Calculated properties

Au1 F6 Fe1 (space group R-3, rhombohedral) was studied in r2SCANh, where its theoretical band gap Eg equals 2.36 eV.

Within DD-RSH-CAM, BeCdSe2 (space group C2) is found to have a theoretical band gap Eg of 2.91 eV.

Cs2PbCl2Br2 (space group I4/mmm) was studied in HSE06, where its theoretical band gap Eg equals 3.29 eV.

Cl4 S1 Sc4 Se3 (space group Fmm2, orthorhombic) (under biaxial strain of -1% in the (001) plane) was studied in HSE06+D3(BJ), where its theoretical band gap Eg equals 2.23 eV.

fergusonite LuNbO4 was studied in HSE06, where its theoretical band gap Eg equals 5.23 eV.

Al3AsSb2 (space group P3m1) was studied in DD-PBE0, where its theoretical band gap Eg equals 0.82 eV.

Ba1 Sn2 Te3 (space group P-3m1, trigonal) (constrained to the SrSn2Te3 lattice) was studied in HSE06, where its theoretical band gap Eg equals 1.06 eV.

Ga6 Hf1 Mg1 (space group P4/mmm, tetragonal) was studied in HSE06, where its theoretical band gap Eg equals 0.00 eV.

Within HSE06+D3(BJ), Pt3STe3Se2 (space group R3) is found to have a theoretical band gap Eg of 0.00 eV.

Within r2SCAN, Hg1 Mg1 Te2 (space group Cm, monoclinic) is found to have a theoretical band gap Eg of 1.07 eV.

C1 Ge2 Si5 (space group R3m, rhombohedral) was studied in HSEsol, where its theoretical band gap Eg equals 0.00 eV.

Within HSE06+D3, CaMgSbCl (space group R-3m) (on the lattice of CaMgAsCl) is found to have a theoretical band gap Eg of 1.89 eV.

Nb2Pd (space group P4/nmm) (at 2 GPa) was studied in r2SCAN+rVV10+SOC, where its theoretical band gap Eg equals 0.00 eV.

Au1 In1 Mg4 (space group I422, tetragonal) was studied in SCAN, where its theoretical band gap Eg equals 0.00 eV.

Ge4 Ni2 V1 Zr1 (space group P4mm, tetragonal) was studied in HSE06, where its theoretical band gap Eg equals 0.00 eV.

Cd1 In2 Mg1 Pt2 (space group P-4m2, tetragonal) (under biaxial strain of -2% in the (001) plane) was studied in HSEsol, where its theoretical band gap Eg equals 0.00 eV.